Simulation summary

Within transition-state theory on rev-vdW-DF2//r2SCAN+rVV10, the reaction O-H* + Hf(NMe2)4 → O-Hf(NMe2)3* + HNMe2 (Hf(NMe2)4 = tetrakis(dimethylamido)hafnium) at a full inhibitor layer of butanethiol (bound by BuSH → C4H9S* + H*; 0.7 per nm²) on dehydrated amorphous SiO2 with 1.4 free OH groups per nm² and strained, exposed Si atoms (at a gas pressure of 10 Pa, in a 1.45 nm² simulation cell) (remark: not checked against measurements; from a constrained structure, not a true saddle; one patch of a glass that a learned potential made; the slab has a lower form; with estimated vibrations) is found to have a log10 of the net rate per site in s⁻¹ at 150 °C, ignoring competing reactions of 1.4, a log10 of the net rate per site in s⁻¹ at 250 °C, ignoring competing reactions of -0.2 and a log10 of the net rate per site in s⁻¹ at 350 °C, ignoring competing reactions of -1.3.